{"compound": "the aqueous cleavage of the Ge-H bond of GeH(SiH3)(OH)-H (a cluster model of SiGe) by F⁻", "system": "3 further explicit waters, etchant at 1 mol/L, an alternative to the lowest path found, associative path", "method": "LC-ωPBE-D3(BJ)/SMD//B3LYP-D4", "remark": "this method missed its lab check; rough, as a constrained structure stands in for a saddle; ωB97M-V's barriers for Ge and SiGe are far above those from measured etch rates", "free energy of activation ΔG_act (25 °C, max. rise from reactants or any prior minimum) [kJ mol⁻¹]": 156.9}
{"compound": "gas-phase reaction Al2(CH3CH(CH2)CH3)6 → 2 Al(CH3CH(CH2)CH3)3", "method": "ωB97M(2)//PBE0-D3(BJ)", "remark": "not checked against measurements", "ΔH_d at 298 K (dissociation) [kJ mol⁻¹]": 67.9}
{"compound": "Se + Mo system (two neutral atoms in free space)", "system": "lowest potential curve found, separated-atom asymptote set to zero", "method": "scalar-relativistic r2SCAN", "remark": "not checked against measurements", "E_int at R = 0.3 Å [eV]": 8980.5, "E_int at R = 0.35 Å [eV]": 6002.9, "E_int at R = 0.4 Å [eV]": 4173.7, "E_int at R = 0.45 Å [eV]": 3028.8, "E_int at R = 0.5 Å [eV]": 2198.4, "E_int at R = 0.6 Å [eV]": 1164.6}
{"compound": "CHCHCH adsorbed on HfN(100) exposing both Hf and N atoms", "method": "r2SCAN+rVV10//rev-vdW-DF2", "remark": "the same calculation in rev-vdW-DF2 missed its lab check; the program warned about an electronic state", "formation energy (reference species: CH4(g), H2(g)) [eV]": 3.18}
{"compound": "the third transition state in the aqueous cleavage of the Si-O bond of Si(OH)F2-OSiH3 (a cluster model of SiO2) by H2SO4", "system": "3 further explicit waters, etchant at 1 mol/L, its parts already together, associative path; at this point: Si-O breaks", "method": "B3LYP-D4/C-PCM", "interatomic distance r(Si-O) for the bond to the departing group [Å]": 2.301, "modulus of the imaginary frequency ω_i [1/cm]": 162}
{"compound": "cubic TiC", "space_group": "Fm-3m", "system": "hydrogen trapped by the titanium vacancy, H coordinated to 5 Ti, host C in off-lattice positions", "method": "DFT-r2SCAN", "smallest ħω of the three localized H modes in a rigid host lattice [meV]": 90, "H vibrational energy ħω (middle of three modes, frozen host lattice) [meV]": 92, "energy of the highest of the three local vibrational modes of H in a frozen host lattice [meV]": 149}
{"compound": "hydroxylated (001) surface of anatase TiO2 with 4.7 terminal OH groups per nm²", "system": "Ti atom (in C4H13N2OTi; bonded to 2 N and O, and to 2 O of the surface) of the adsorbed product of the step O-Ti(NMe2)3* + H2O → O-Ti(NMe2)2(OH)* + HNMe2 (earlier: Ti(NMe2)4 binds at O-H and loses NMe2 as HNMe2), adsorbate coverage of 0.78 per nm²", "method": "r2SCAN on r2SCAN+rVV10 geometries", "remark": "the real surface's full reconstruction is left out; the product may have lower forms", "Bader effective charge of titanium in the ground state [e]": 2.15, "Q_Bader of Ti (final state, incl. core-hole charge) [e]": 1.91, "extra electrons in the adsorbate's Bader volumes with the core hole relative to the ground state (overestimate of charge transfer)": 0.31}
{"compound": "tetragonal Nb5Pd4As4", "space_group": "I4/m", "system": "r2SCAN-relaxed structure", "method": "r2SCAN + SOC + Boltzmann transport with a constant mean free path", "remark": "not checked against measurements", "transverse orbital magnetoresistance ratio averaged over three axes for field times mean free path of 100 T nm [%]": 2.1, "transverse orbital magnetoresistance ratio averaged over three axes for field times mean free path of 1000 T nm [%]": 63, "three-axis-averaged longitudinal orbital magnetoresistance at Bλ = 100 T·nm [%]": 0.83, "three-axis-averaged longitudinal orbital magnetoresistance at Bλ = 1000 T·nm [%]": 19}
{"compound": "bare Co(0001)", "system": "Hf(NO3)4 adsorbed, 0.84 nm² cell, gas at 10 Pa", "method": "transition-state theory on r2SCAN+rVV10", "remark": "a lower, reacted state exists", "log₁₀ of the equilibrium fractional surface coverage of the undissociated molecule at 250 °C, reactions excluded": 0.0}
{"compound": "amorphous SiO2 with 4.1 OH/nm²", "system": "reaction O-H* + AlMe3 → O-AlMe2* + CH4 (AlMe3 = trimethylaluminium), 1.45 nm² of surface per supercell", "method": "r2SCAN+rVV10", "remark": "one patch of a glass that a learned potential made; the slab has a lower form", "r(Al–O) for the bond formed, product structure [Å]": 1.83}
{"compound": "Cu_6/m-ZrO2(-111) (clean surface)", "system": "most stable structure located, not reacted with the substrate", "method": "DFT-PBEsol", "remark": "the same calculation in r2SCAN+rVV10 missed its lab check", "energy gain per atom on clustering of isolated adatoms (positive if clustering is favourable) [eV]": 1.42, "detachment energy of one atom to an isolated adatom [eV]": 2.02, "ΔE per atom relative to bulk metal [eV]": 1.21, "energy released per atom on forming the adsorbed cluster from free gas-phase atoms (positive if exothermic) [eV]": 2.86, "ΔE of fission into supported clusters of size 4 and 2 [eV]": 1.62, "ΔE of fission into supported clusters of size 3 and 3 [eV]": 2.61}
{"compound": "zinc-blende BP", "space_group": "F-43m", "system": "Sb_B, zero net charge", "method": "DFT-HSE06", "remark": "rough, as its electronic state depends on the k-points", "on-site force constant of Sb along the softest direction [eV/Å²]": 20.3, "on-site IFC of Sb (intermediate axis) [eV/Å²]": 21.3, "Sb self-force constant along the stiffest principal axis [eV/Å²]": 21.3}
{"compound": "hydroxylated wurtzite-structure ZnO(0001) with 5.6 bridging OH per nm², following replacement of 3.7 OH per nm² with F", "system": "periodic surface cell, 1.08 nm² in area", "method": "r2SCAN+rVV10", "remark": "the polar slab has an unscreened field", "mean net atomic charge (Bader) before modification, surface Zn that gains 1 added F neighbours [e]": 1.31, "mean Bader charge of surface Zn bonded to 1 added F, after modification [e]": 1.33, "starting mean length of the surviving Zn–O back bonds at surface Zn to which 1 added F will be bonded [Å]": 2.005, "mean bond distance from surface Zn carrying 1 added F to its back-bonded O neighbours, intact bonds, after modification [Å]": 1.996}
{"compound": "gas-phase reaction AlMe2Cl + HF → AlMe2F + HCl", "method": "ωB97M(2)//PBE0-D3(BJ)", "ΔrH(298 K) [kJ mol⁻¹]": -22.8}
{"compound": "TiNiAs", "space_group": "Pnma", "system": "r2SCAN structure, axes b < a < c", "method": "HSE06 + Boltzmann transport with a constant mean free path", "remark": "the same calculation in r2SCAN missed its lab check; a component's sign depends on the scattering that is assumed", "low-field ordinary Hall constant at 295 K for a field applied along the a direction (positive if hole-like) [×10⁻¹⁰ m³/C]": 1.63, "ordinary Hall effect (OHE) coefficient in a weak b-axis magnetic field at 295 K (negative for electrons) [×10⁻¹⁰ m³/C]": 3.60, "ordinary weak-field Hall coefficient at 295 K with the field along the c axis (negative for electron-like carriers) [×10⁻¹⁰ m³/C]": 5.28, "low-field ordinary Hall constant at 295 K, averaged over field directions (positive if hole-like) [×10⁻¹⁰ m³/C]": 3.50}
{"compound": "gaseous cyclopentanone", "method": "ωB97X-D3(BJ)", "charge on the O atom from Hirshfeld population analysis (HPA) [e]": -0.27, "Hirshfeld partial charge on the carbon bearing no hydrogen [e]": 0.15, "least positive Hirshfeld partial charge among the CH2 groups [e]": 0.02, "most positive Hirshfeld charge on a single CH2 group [e]": 0.04}
{"compound": "reaction Ru(C6H6)(chd)* → Ru(cyclo[CCHCHCHCHCH])(chd)* + H* on Ru(10-11)", "system": "chd: 1,3-cyclohexadiene", "method": "rev-vdW-DF2", "remark": "this method puts whole depositions too far uphill", "energy of reaction with all species adsorbed separately [eV]": -3.16}
{"compound": "ZrO2 in the antipolar Pbca structure with a cation-site Ge doping level of 6.25%", "system": "epitaxial constraint: polar phase (001), biaxial strain 0%, orientation of lowest energy for this phase, 1 SQS, Zr30Ge2O64", "method": "r2SCAN+rVV10", "remark": "not checked against measurements", "energy difference from the polar Pca2_1 film, E − E_film(Pca2_1) [meV per formula unit]": 20.8}
{"compound": "amorphous In-Ga oxide (In:Ga = 2:1)", "system": "O atom (bonded to 3 In and 1 Ga; 2.56 Å from the defect) at an O vacancy (charge 0; the missing O was bonded to 4 In; nearest metals In at 1.9 Å, In at 2.1 Å, In at 2.2 Å, In at 2.6 Å and In at 3.6 Å)", "method": "HSE06 on r2SCAN geometries", "remark": "such values missed their lab check; a learned potential made the glass; it may ionize in a larger cell", "electric quadrupole coupling constant C_Q of the O-17 nucleus [MHz]": 2.35}
{"compound": "diamond cubic Si", "space_group": "Fd-3m", "system": "nearest-neighbor C_Si–Zn_Si pair, overall spin moment 1 μB when the defect charge is -1, 0 μB when it is -2", "method": "HISS", "remark": "such barriers missed their lab check, and real ones can be far lower", "classical electron capture barrier at charge -1 from the configuration coordinate diagram [eV]": 0.10, "non-radiative electron-capture barrier by Marcus theory, starting from charge state -1 [eV]": 0.14, "Marcus barrier for hole capture in charge state -2 [eV]": 0.48}
{"compound": "N + Ag system (two neutral atoms in free space)", "system": "lowest-energy state found, zero impact parameter, as a function of c.m. collision energy", "method": "scalar-relativistic MP2", "remark": "not checked against measurements", "turning-point distance for a collision energy of 1 eV [Å]": 1.610, "turning-point distance for a collision energy of 3 eV [Å]": 1.488, "turning-point distance for a collision energy of 10 eV [Å]": 1.284, "turning-point distance for a collision energy of 30 eV [Å]": 1.076, "turning-point distance for a collision energy of 100 eV [Å]": 0.836, "turning-point distance for a collision energy of 300 eV [Å]": 0.637}
{"compound": "amorphous Al2O3 with 7.2 OH/nm²", "system": "Mo(CO)6 adsorbed on a full inhibitor layer of 1,2,4-triazole (bound by triazole + OH* → C2H2N3* + H2O; 2.7 per nm²), 1.11 nm² of surface per supercell", "method": "ωB97M-V//r2SCAN+rVV10", "remark": "not checked against measurements; one patch of a glass that a learned potential made; the slab has a lower form", "ΔE_ads for the molecularly adsorbed state (negative = stable) [eV]": -0.87}
{"compound": "cristobalite-like GeSe2", "space_group": "I-42d", "system": "Cr on Ge's site", "method": "r2SCAN+rVV10", "no. of unpaired e⁻ (charge +1)": 1, "no. of unpaired e⁻ (charge 0)": 2, "no. of unpaired e⁻ (charge -1)": 3, "no. of unpaired e⁻ (charge -2)": 4, "local magnetic moment on the Cr atom in charge state +1, within its PAW sphere [μB]": 1.88, "local magnetic moment on the Cr atom in charge state 0, within its PAW sphere [μB]": 2.16}
{"compound": "the reaction SiH2Cl* → SiHCl* + H* on Ni-terminated δ-Ni2Si(100) (axes b < a < c)", "method": "harmonic transition-state theory on RPBE//rev-vdW-DF2", "log10 of the forward rate coefficient in s⁻¹ at 200 °C": 10.9, "log10 of the forward rate coefficient in s⁻¹ at 300 °C": 11.4, "log10 of the forward rate coefficient in s⁻¹ at 400 °C": 11.7, "log10 of the reverse rate constant in s⁻¹ at 300 °C, per site at unit coverages": 12.8}
{"compound": "pseudomorphic Ru on Ta(100)", "system": "2 monolayers", "method": "r2SCAN+rVV10", "E_vac − E_F [eV]": 4.81, "min. distance, first deposited layer to substrate tantalum atoms [Å]": 2.79, "QTAIM (Bader) charge per atom of the first layer [e]": -0.48, "abs(μ_spin) per atom (Hirshfeld, top layer) [μB]": 0.00, "ε_d − E_F (top layer) [eV]": -1.43}
{"compound": "SiHI2* dissociation to SiHI* + I* on Si-terminated RhSi(011), a MnP-type structure indexed with b < a < c", "method": "rev-vdW-DF2", "remark": "this method missed its lab check", "transition-state energy relative to the adsorbed reactant [eV]": 0.02}
{"compound": "CO adsorbed on Ni/Si-terminated NiSi(111)", "method": "optB88-vdW//rev-vdW-DF2", "remark": "the same calculation in rev-vdW-DF2 missed its lab check on binding energies", "harmonic Gibbs free energy of adsorption at 10 Pa and 200 °C [eV]": 0.19, "harmonic Gibbs free energy of adsorption at 10 Pa and 300 °C [eV]": 0.42, "harmonic Gibbs free energy of adsorption at 10 Pa and 400 °C [eV]": 0.65}
{"compound": "gaseous GaClI2", "system": "name: chlorodiiodogallium", "method": "ωB97X-D3(BJ)", "zero-point energy [eV]": 0.078}
{"compound": "HfO2(-111) (monoclinic, fluorinated surface, 18.3 F/nm²)", "system": "reaction Hf* + 4 F* + Hacnac(g) → Hf vacancy + HfF3(acnac)(g) + HF(g) (acnac = 4-iminopent-2-en-2-olate) at a top Hf atom (originally bonded to already come out onto the surface, 6.3 Å from its site, and has 6 F), reconstructed surface, 1.31 nm² cell", "method": "rev-vdW-DF2//r2SCAN+rVV10", "remark": "r2SCAN+rVV10 missed its lab check on which materials etch; the surface has many rebuilt forms, and lower ones may exist; the surface is metastable, as it has a lower form", "overall reaction energy per removed atom [eV]": 2.10}
{"compound": "Zn + Ag system (two neutral atoms in free space)", "system": "pair potential normalized to the Coulomb repulsion of the bare nuclei, lowest electronic state obtained", "method": "scalar-relativistic r2SCAN", "remark": "not checked against measurements", "screening function φ(0.3 Å)": 0.130, "screening function φ(0.35 Å)": 0.102, "screening function φ(0.4 Å)": 0.0810, "screening function φ(0.45 Å)": 0.0658, "screening function φ(0.5 Å)": 0.0525, "screening function φ(0.6 Å)": 0.0331}
{"compound": "missing O atom near the interface of amorphous Al2O3 with amorphous InGaZn4O7", "system": "1.3 Å into the amorphous Al2O3 from interface 2, total charge +2, reaction: H in the O vacancy + H on a nearby anion → the vacancy + H2", "method": "r2SCAN + harmonic transition-state theory", "remark": "one path at one site in one model; may include a change elsewhere in the stack; only H's modes are counted; no tunnelling; not checked against measurements", "KIE (k_H/k_D) of the reverse reaction at 125 °C": 2.2, "KIE (k_H/k_D) of the reverse reaction at 400 °C": 1.9}
{"compound": "gaseous Ge(SiH3)4", "system": "name: tetrakis(silyl)germane", "method": "PBE0-D3(BJ)//ωB97X-D3(BJ)", "remark": "not checked against measurements", "adiabatic ionization potential [eV]": 8.55, "electron affinity (adiabatic) [eV]": 0.34, "VDE of the anion [eV]": 1.62}